Relaxed structures from a DFT study of an O vacancy near the interface of ZrO2/SiO2 on Si(001)

They can include metastable forms and reference structures, such as a clean host or a free molecule. Learned potentials proposed many of the starting structures, and made any amorphous part.

A periodic cell (H8O259Si244Zr66), relaxed in HSE06:
577
Lattice="10.8885 10.8885 0 -10.8885 10.8885 0 1.0815 -0.3679 38.1182" pbc="T T T"
O -2.564 8.102 0.233
O -8.031 13.604 0.17
O 2.857 13.603 0.173
O -2.564 18.991 0.236
Si -1.423 9.256 0.286
Si -6.854 14.727 0.302
Si 4.035 14.726 0.302
Si -1.423 20.146 0.292
Si 1.598 1.717 0.429
Si 2.009 7.042 0.389
Si 1.598 12.604 0.433
Si 2.009 17.931 0.39
Si -3.681 6.962 0.517
Si -6.78 9.379 0.453
Si 4.108 9.378 0.453
Si -3.682 17.852 0.521
Si -1.708 3.564 0.64
Si -3.38 12.673 0.588
Si 7.51 12.676 0.595
Si -1.709 14.451 0.639
Si 0.247 8.137 1.567
Si -8.059 10.934 1.643
Si 2.829 10.933 1.645
Si 0.248 19.025 1.569
Si 3.028 5.449 1.734
Si -2.407 10.894 1.735
Si 8.481 10.895 1.739
Si -5.214 13.657 1.677
Si 5.674 13.658 1.68
Si 3.028 16.337 1.734
Si -2.576 5.376 1.825
Si -5.251 8.181 1.77
Si 5.637 8.182 1.772
Si -2.576 16.263 1.825
Si 0.106 2.749 1.871
Si 0.105 13.637 1.872
Si -1.099 6.785 3.018
Si -9.359 9.525 3.021
Si 1.529 9.524 3.021
Si -6.616 12.258 3
Si 4.272 12.258 3.001
Si -1.099 17.672 3.019
Si 1.562 4.147 3.086
Si -6.547 6.788 3.146
Si 4.341 6.788 3.147
Si -3.853 9.561 3.07
Si 7.034 9.562 3.072
Si 1.561 15.036 3.086
Si -1.103 1.283 3.212
Si -3.964 4.098 3.18
Si -1.105 12.171 3.211
Si -3.964 14.984 3.179
Si -7.975 8.181 4.407
Si -2.481 8.156 4.393
Si 2.912 8.181 4.407
Si -5.258 10.907 4.406
Si 5.63 10.907 4.407
Si -7.959 13.62 4.399
Si 2.929 13.619 4.4
Si -2.481 19.044 4.393
Si -2.538 2.699 4.458
Si 0.215 5.478 4.46
Si -10.632 10.827 4.517
Si 0.256 10.827 4.516
Si -2.539 13.587 4.457
Si 0.215 16.366 4.461
Si -5.246 5.457 4.558
Si -5.246 16.345 4.557
Si -1.155 4.083 5.794
Si 4.252 4.072 5.826
Si -3.831 6.827 5.825
Si 1.568 6.835 5.802
Si -6.602 9.535 5.783
Si -1.152 9.489 5.819
Si 4.285 9.534 5.783
Si -3.906 12.243 5.802
Si 6.983 12.244 5.802
Si -9.282 12.251 5.808
Si 1.605 12.251 5.808
Si -1.156 14.971 5.794
Si 4.252 14.961 5.826
Si -3.831 17.714 5.824
Si 1.569 17.724 5.802
Si -1.151 20.377 5.818
Si -2.525 10.878 7.137
Si 8.363 10.878 7.137
Si 0.214 2.72 7.154
Si -2.496 5.441 7.187
Si 2.91 5.464 7.159
Si 0.207 8.15 7.189
Si -5.227 8.183 7.16
Si 5.662 8.183 7.16
Si -7.936 10.898 7.183
Si 2.952 10.898 7.182
Si -5.251 13.609 7.164
Si 0.213 13.608 7.154
Si 5.638 13.609 7.164
Si -2.496 16.329 7.186
Si 2.91 16.353 7.159
Si 0.208 19.038 7.188
Si -1.172 1.355 8.498
Si -3.889 4.075 8.521
Si 1.56 4.107 8.514
Si -6.594 6.803 8.514
Si 4.295 6.803 8.514
Si -9.317 9.522 8.522
Si -3.862 9.539 8.526
Si 1.571 9.522 8.522
Si 7.027 9.539 8.526
Si -1.173 12.244 8.498
Si -6.575 12.259 8.549
Si 4.313 12.26 8.548
Si -3.889 14.963 8.521
Si 1.56 14.996 8.514
Si -1.145 6.799 8.561
Si -1.145 17.687 8.561
Si 2.952 2.777 9.863
Si -5.241 5.439 9.886
Si 0.21 5.435 9.911
Si 5.648 5.439 9.886
Si -7.936 8.175 9.884
Si -2.523 8.17 9.904
Si 2.953 8.175 9.884
Si 8.367 8.17 9.904
Si -5.194 10.905 9.896
Si 0.169 10.862 9.852
Si 5.694 10.905 9.896
Si 11.057 10.862 9.853
Si -2.54 13.59 9.881
Si 8.349 13.589 9.88
Si 2.952 13.666 9.863
Si 0.21 16.323 9.912
Si 1.56 1.373 11.1
Si 1.56 12.262 11.099
Si -1.202 4.078 11.224
Si -3.902 6.809 11.246
Si 1.586 6.814 11.244
Si 6.987 6.809 11.246
Si -6.533 9.526 11.227
Si 4.356 9.527 11.226
Si -1.203 14.968 11.225
Si 1.586 17.703 11.245
Si 4.315 4.1 11.298
Si -1.183 9.533 11.289
Si 9.706 9.533 11.29
Si -3.862 12.242 11.314
Si 7.027 12.241 11.314
Si 4.315 14.989 11.297
Si -7.921 10.968 12.429
Si 2.967 10.969 12.428
Si 0.175 2.649 12.463
Si 0.173 13.537 12.463
Si -2.551 5.456 12.601
Si 2.966 5.512 12.636
Si 0.22 8.168 12.603
Si -2.552 16.346 12.604
Si 2.966 16.401 12.636
Si 0.22 19.056 12.604
Si -5.207 8.172 12.663
Si 5.683 8.173 12.663
Si -2.557 10.845 12.725
Si 8.332 10.844 12.724
Si -5.212 13.615 12.687
Si 5.677 13.614 12.686
Si 1.532 4.039 13.738
Si 1.531 14.928 13.736
Si -9.221 9.599 13.771
Si 1.667 9.6 13.77
Si -1.159 6.812 13.955
Si -6.612 12.2 13.956
Si -1.105 12.207 13.958
Si 4.276 12.201 13.956
Si 9.784 12.207 13.957
Si -1.159 17.703 13.959
Si -6.635 6.916 14.085
Si 4.254 6.916 14.082
Si -3.878 15.007 14.058
Si 7.012 15.006 14.056
Si -3.882 9.473 14.178
Si 7.007 9.473 14.179
Si 2.622 2.517 15.102
Si 0.042 5.176 15.093
Si 2.62 13.407 15.101
Si 0.042 16.065 15.094
Si 0.562 0.181 15.19
Si -2.166 2.962 15.223
Si -7.609 8.776 15.247
Si 3.28 8.776 15.244
Si 0.562 11.071 15.189
Si -2.166 13.852 15.223
Si -5.789 10.399 15.255
Si 5.099 10.399 15.253
Si -5.031 5.762 15.353
Si 5.856 5.764 15.355
Si -2.643 7.841 15.497
Si 8.245 7.843 15.503
O 1.562 1.392 15.627
O 1.562 12.281 15.627
O -1.052 4.081 15.693
O -1.051 14.97 15.693
O -3.822 6.762 15.797
O 7.067 6.762 15.799
H 0.821 5.801 16.183
H 0.823 16.687 16.184
O 3.043 3.319 16.449
O 3.038 14.215 16.447
O 0.324 10.252 16.592
O -2.715 13.093 16.562
O 8.175 13.089 16.561
O 0.323 21.142 16.593
O 2.503 8.665 16.716
H -5.509 10.827 16.655
H 5.377 10.825 16.654
O 2.502 19.555 16.719
O 5.133 5.406 16.77
O 5.14 16.285 16.769
O -1.971 8.097 16.983
O -1.976 18.989 16.992
Si 1.298 9.373 17.564
Si 1.297 20.264 17.568
Si 2.583 3.392 17.997
O -0.843 5.938 18.048
Si 2.583 14.284 17.997
O -4.41 14.443 17.959
O 6.476 14.426 17.963
O -0.844 16.83 18.048
O 1.07 4.007 18.123
Si -3.018 13.624 18.059
Si 7.871 13.614 18.06
O 1.071 14.9 18.13
Si 5.317 4.653 18.178
Si -1.091 7.527 18.234
Si 5.321 15.533 18.177
Si -1.094 18.419 18.242
O 0.349 8.262 18.251
O 0.345 19.154 18.256
O -1.662 3.502 18.531
O -1.66 14.394 18.531
O -8.244 12.806 18.627
O 2.646 12.805 18.619
O 3.827 4.211 18.668
Si -0.384 4.516 18.693
O -8.915 10.275 18.729
O 1.976 10.274 18.725
O 3.829 15.099 18.669
Si -0.384 15.41 18.695
O -3.399 12.417 19.038
O 7.499 12.404 19.038
O -4.947 5.565 19.358
O 5.931 5.573 19.362
Si -8.834 11.655 19.575
Si 2.056 11.655 19.567
O -1.857 7.786 19.667
O -1.856 18.672 19.679
O 0.55 1.248 19.965
O -4.247 10.126 20.049
O 0.551 12.138 19.953
O 6.644 10.117 20.057
O -0.172 4.74 20.27
Si -3.358 11.47 20.331
Si 7.531 11.462 20.336
O -0.179 15.64 20.272
O -1.774 11.151 20.545
O 9.115 11.148 20.562
Si -4.515 5.207 20.879
O -7.959 11.488 20.919
O 2.929 11.492 20.913
Si -4.521 16.099 20.882
Si -0.498 11.921 21.136
Si -0.498 1.033 21.15
O -3.069 4.567 21.171
O -3.074 15.453 21.161
Si -1.69 8.013 21.269
Si -1.69 18.905 21.281
Zr -4.913 8.833 21.366
Zr 5.971 8.827 21.375
O -5.613 15.067 21.524
O 5.285 15.062 21.523
O -4.544 6.676 21.58
O 6.352 6.679 21.583
O -0.522 8.967 21.672
O -3.828 12.135 21.718
O 7.052 12.131 21.719
O -0.514 19.85 21.68
O 3.248 5.779 21.771
O 3.263 16.671 21.774
Zr -1.162 4.484 21.894
Zr -1.174 15.374 21.891
O -0.852 2.423 21.971
O -6.745 8.255 22
O 4.131 8.251 21.977
O -0.854 13.312 21.956
O -1.573 6.602 22.108
O -3.041 8.588 22.071
O 7.849 8.593 22.083
O -1.575 17.496 22.128
O 2.847 3.171 22.247
O 2.856 14.065 22.248
Si 3.888 4.387 22.289
O 1.542 7.702 22.26
Si 3.901 15.277 22.291
O 1.553 18.585 22.272
O 0.17 0.295 22.433
O 0.167 11.185 22.42
Si 3.01 7.202 22.482
Si 3.023 18.089 22.494
O -5.495 10.294 22.667
O 5.373 10.296 22.667
Zr -7.756 11.939 22.838
Zr 3.133 11.936 22.831
O 0.394 4.829 23.249
Zr 0.68 9.236 23.221
O 0.392 15.709 23.236
Zr 0.694 20.129 23.225
Zr -3.306 6.643 23.392
O -8.3 9.979 23.38
O 2.576 9.978 23.376
Zr -3.313 17.546 23.411
Zr -4.309 11.773 23.616
Zr 6.573 11.763 23.616
O -6.014 12.841 23.678
O 4.873 12.838 23.678
O 1.602 1.837 23.832
O 1.604 12.728 23.822
O 3.851 4.609 23.943
O 3.866 15.5 23.944
O -4.423 15.932 23.944
O -2.033 4.883 24.018
O -4.414 5.04 23.96
Zr -0.455 12.459 24.041
O -2.036 15.79 24.025
Zr -0.456 1.553 24.064
O 3.337 7.224 24.148
O 5.876 7.637 24.146
O -2.477 12.916 24.098
O 8.411 12.889 24.102
O -4.992 7.627 24.17
Zr -6.444 9.221 24.24
Zr 4.426 9.224 24.239
O 3.352 18.107 24.159
Zr 1.845 3.848 24.266
Zr 1.854 14.74 24.252
O -2.154 7.453 24.842
O 0.562 7.834 24.785
O -0.253 10.652 24.842
Zr -0.464 16.935 24.836
O 0.577 18.74 24.792
Zr -0.485 6.026 24.865
O 10.643 10.632 24.856
O -2.166 18.354 24.875
O -4.653 10.183 24.991
O 6.223 10.175 24.992
Zr 5.027 5.952 25.105
Zr -3.377 14.537 25.147
Zr 7.513 14.514 25.145
Zr 5.041 16.837 25.117
O -7.173 11.22 25.201
O 3.706 11.218 25.199
O 0.105 3.09 25.363
O 0.115 13.987 25.35
O 1.359 5.491 25.594
O -4.312 12.599 25.628
O 6.57 12.589 25.628
O 1.381 16.387 25.566
Zr -6.356 13.103 25.828
Zr 4.53 13.094 25.826
O 2.711 3.035 26.001
O 2.714 13.933 25.995
Zr 2.13 7.33 26.143
O -7.174 8.779 26.146
O 3.688 8.782 26.146
O -5.3 14.923 26.058
O 5.597 14.918 26.064
Zr 2.148 18.215 26.151
O -4.171 6.292 26.51
O 6.698 6.293 26.452
O 3.747 6.041 26.637
O -2.279 9.829 26.632
O 8.602 9.78 26.634
O -1.176 6.003 26.741
O -1.107 16.911 26.711
O 3.767 16.933 26.654
Zr -2.618 7.642 26.851
Zr 8.302 7.601 26.887
Zr 10.524 10.43 26.925
Zr -0.366 10.486 26.91
Zr -4.082 10.696 26.872
Zr 6.807 10.665 26.871
O 1.474 0.796 27.003
O -2.895 3.746 27.039
O 1.238 9.14 27.015
Zr -7.856 10.48 27.041
Zr 3.017 10.479 27.049
O 1.474 11.702 27
O -2.898 14.665 27.046
O 1.293 20.029 27.019
O -0.955 1.468 27.172
O -0.945 12.407 27.169
Zr 0.937 2.74 27.271
Zr 0.94 13.652 27.256
O -6.165 11.797 27.468
O 4.704 11.791 27.468
O 6.495 8.846 27.699
O -4.383 8.86 27.693
Zr -4.372 4.907 28.022
Zr -4.39 15.823 28.022
O -0.9 18.851 28.137
O 1.917 6.921 28.202
O -1.015 7.896 28.207
O 1.921 17.776 28.206
O -0.507 3.927 28.325
O 7.258 12.037 28.311
O -3.615 12.063 28.309
O -0.488 14.846 28.336
O 2.253 3.779 28.454
O 2.256 14.671 28.458
Zr 3.35 5.495 28.644
Zr -1.992 13.415 28.555
Zr 8.893 13.386 28.55
O -5.969 14.57 28.596
O 4.913 14.561 28.612
Zr 3.384 16.362 28.652
O -2.861 17.097 28.674
Zr -0.984 5.868 28.866
Zr -0.93 16.789 28.887
O -5.624 6.383 28.998
O 5.203 6.407 28.985
O -8.084 9.704 29.027
O 2.767 9.706 29.02
O -0.299 10.342 29.01
O 10.633 10.349 29.022
Zr 0.784 8.514 29.131
Zr 0.846 19.421 29.136
Zr -5.277 12.794 29.352
Zr 5.597 12.773 29.353
O 0.893 1.891 29.525
Zr -5.077 8.328 29.537
Zr 5.783 8.341 29.546
O 0.885 12.779 29.529
O -3.585 14.376 29.569
O 7.303 14.359 29.567
O -5.455 10.502 29.808
O 5.395 10.492 29.801
O -7.15 12.409 30.037
O 3.722 12.401 30.043
O 0.131 6.968 30.271
O 0.164 17.859 30.264
Zr 2.346 2.973 30.357
O 9.244 12.748 30.441
O -1.648 12.761 30.44
Zr 2.341 13.858 30.361
O 2.884 5.109 30.527
O 2.89 16.002 30.527
O -3.476 8.179 30.551
O 7.387 8.234 30.555
Zr -7.247 10.37 30.675
Zr 3.597 10.361 30.674
Zr -0.013 11.379 30.745
Zr 10.892 11.383 30.756
O -1.356 4.645 30.932
O -1.337 15.537 30.937
O 0.906 9.373 31.034
O 0.919 20.263 31.049
O -6.427 8.488 31.061
O 4.433 8.491 31.067
O -5.04 13.406 31.419
O 5.848 13.381 31.421
Zr -2.968 14.147 31.579
Zr 7.917 14.136 31.577
O 1.954 0.877 31.772
O 1.058 3.696 31.835
O 1.939 11.761 31.775
O 1.068 14.59 31.847
Si -0.309 4.506 32.143
Si -3.172 8.41 32.123
Si 7.715 8.427 32.123
O 3.514 3.399 32.235
O 3.52 14.288 32.229
Si -0.299 15.399 32.154
O -3.812 4.936 32.276
Zr 0.273 7.889 32.318
O -3.803 15.836 32.279
Zr 0.277 18.788 32.33
O 2.42 7.22 32.434
O -1.714 7.864 32.407
O -1.017 10.981 32.448
O 2.43 18.113 32.431
O -1.71 18.764 32.381
O -3.43 9.959 32.482
O 7.464 9.97 32.506
O 9.884 10.984 32.459
Zr 2.516 5.191 32.64
Zr 2.53 16.083 32.644
Si -6.058 13.499 32.69
Si 4.828 13.488 32.69
O 0.347 5.828 32.781
O -3.069 12.605 32.806
O 7.829 12.608 32.818
O 0.353 16.726 32.785
O -4.366 7.596 32.949
O 6.527 7.604 32.949
O 3.19 9.85 32.869
O -7.676 9.854 32.864
Zr -6.808 7.973 33.15
Si -2.485 11.139 33.1
Si 8.418 11.144 33.114
O -6.63 12.018 33.054
O 4.244 12.014 33.062
O 4.753 5.964 33.161
Zr 4.069 7.972 33.153
Si -8.14 11.378 33.155
Si 2.733 11.375 33.16
O 4.749 16.846 33.161
O -1.092 3.604 33.277
Si -4.496 5.949 33.296
Si 6.395 5.959 33.297
O -1.089 14.496 33.282
O -5.457 14.197 34.036
O 5.429 14.188 34.036
O 0.299 8.714 34.128
O 0.298 19.609 34.136
O 1.933 0.788 34.482
O 1.92 11.678 34.487
O 2.433 5.229 34.599
O 2.434 16.118 34.601
O -3.686 5.844 34.706
O -2.633 10.958 34.722
O 8.275 10.964 34.736
O -3.687 16.738 34.709
Si -0.885 3.44 34.93
Si -0.885 14.327 34.935
O 3.415 7.633 35.006
O 3.422 18.521 35.003
O 0.635 2.879 35.287
O 0.635 13.772 35.295
O -2.075 13.384 35.444
O 3.494 2.525 35.527
O -1.246 4.907 35.496
O -1.624 7.459 35.451
O 3.493 13.409 35.53
O 8.812 13.394 35.452
O -1.252 15.791 35.504
O -1.62 18.346 35.452
Si 1.966 1.94 35.633
Si 2.445 6.47 35.633
Si -0.134 8.138 35.563
Si 1.964 12.828 35.638
Si -5.771 13.675 35.563
Si 5.117 13.669 35.564
Si 2.45 17.361 35.633
Si -0.132 19.028 35.57
Si -2.394 6.055 35.679
Si -3.065 12.131 35.746
O -4.675 12.46 35.704
O 6.216 12.457 35.706
Si -2.396 16.944 35.682
Si 7.828 12.136 35.753
O 0.942 6.992 35.929
O 0.948 17.885 35.929
O -0.085 9.212 36.811
O -5.45 14.669 36.818
O 5.437 14.666 36.818
O -0.085 20.102 36.816
O 1.885 1.238 37.092
O 2.875 5.901 37.093
O 1.883 12.125 37.097
O 2.879 16.791 37.093
O -3.02 5.991 37.176
O -2.729 11.676 37.25
O -3.022 16.884 37.178
O 8.161 11.681 37.257
H -0.151 3.62 37.427
H -5.051 9.584 37.362
H 5.838 9.585 37.363
H -0.15 14.51 37.428
O -6.784 7.883 38.095
O 4.106 7.882 38.094
